SOGGA gives a neutral Ba vacancy (6-fold site) in Ba4MgAg2 in P63/mmc (42-atom cell, from the pure elements) (remark: doubtful: it includes the strain energy of another functional's geometry) a defect formation energy of 0.71 eV.
r²SCAN predicts that a neutral Zr-on-Hf antisite in Hf3Zr3TiN8 in R-3m (30-atom cell, from the pure elements) has a defect formation energy of 0.05 eV.
PBEsol gives a neutral hydrogen interstitial defect in NaIrPb<sub>2</sub>O<sub>6</sub> (sodium iridium lead oxide) in R3, No. 146 (40-atom supercell, referenced to the pure elements) a defect formation energy of -0.83 eV.
optB88-vdW gives a neutral bismuth vacancy (site 1 of 2) in NaRuBi<sub>2</sub>O<sub>6</sub> (sodium ruthenium bismuth oxide) in R3, No. 146 (30-atom supercell, referenced to the pure elements) (remark: doubtful: it includes the strain energy of another functional's geometry) a defect formation energy of 4.27 eV.
r²SCAN predicts that a neutral palladium vacancy in CoPd<sub>2</sub>Ni<sub>9</sub> intermetallic in P4/mmm, No. 123 (48-atom supercell, referenced to the pure elements) has a defect formation energy of 1.71 eV.
r²SCAN predicts that a neutral indium antisite on the bismuth site in InBiO<sub>4</sub> (indium bismuth oxide) in P2/c, No. 13 (24-atom supercell, referenced to the pure elements) has a defect formation energy of 1.16 eV.
PBEsol gives a neutral In-on-Pd antisite (site 4 of 4) in Mg2Pd9In in P4/mmm (24-atom cell, from the pure elements) a defect formation energy of -0.95 eV.
MACE-MPA-0 (machine-learned potential) predicts that a neutral Bi interstitial in Sc6BiO12 in R-3 (38-atom cell, from the pure elements) has a defect formation energy of 0.37 eV.
HSE06 predicts that a neutral lanthanum interstitial in La<sub>2</sub>Pt<sub>3</sub>Zn<sub>4</sub>In intermetallic in P-4m2, No. 115 (30-atom supercell, referenced to the pure elements) (remark: doubtful: it includes the strain energy of another functional's geometry) has a defect formation energy of 3.34 eV.
HSE06 gives a neutral antimony vacancy (site 2 of 4) in ordered In<sub>0.8</sub>Ga<sub>0.2</sub>As<sub>0.2</sub>Sb<sub>0.8</sub> in Imm2, No. 44 (30-atom supercell, referenced to the pure elements) (remark: doubtful: it includes the strain energy of another functional's geometry) a defect formation energy of 2.84 eV.
PBEsol predicts that a neutral titanium vacancy (6-fold site) in Ti<sub>3</sub>AlN<sub>2</sub> MAX phase (48-atom supercell, referenced to the pure elements) has a defect formation energy of 4.07 eV.
PBEsol gives a neutral nitrogen vacancy (next to 6 Sc) in ordered Sc<sub>0.5</sub>In<sub>0.25</sub>Ga<sub>0.25</sub>N in R3m, No. 160 (32-atom supercell, referenced to the pure elements) a defect formation energy of 4.24 eV.
HSE06 gives a neutral nitrogen vacancy (next to 6 Y) in Y<sub>2</sub>Sc<sub>2</sub>GaN<sub>5</sub> (yttrium scandium gallium nitride) in R-3m, No. 166 (30-atom supercell, referenced to the pure elements) (remark: doubtful: it includes the strain energy of another functional's geometry) a defect formation energy of 4.08 eV.
r2SCAN+rVV10 predicts that a neutral germanium vacancy (5-fold site) in Fe<sub>2</sub>Ge<sub>3</sub> (iron germanide) in P-4c2, No. 116 (Ge-rich limit, 40-atom supercell) (remark: doubtful: it includes the strain energy of another functional's geometry) has a defect formation energy of 0.35 eV.
HSE06 gives a neutral B interstitial in Ta5NbC6 in P-3m1 (48-atom cell, from the pure elements) (remark: doubtful: it includes the strain energy of another functional's geometry) a defect formation energy of 3.52 eV.
PBEsol predicts that a neutral Te-on-Mn antisite (next to 6 Te and 1 Ti) in Mn2TiCrTe6 in R3 (30-atom cell, from the pure elements) has a defect formation energy of 1.89 eV.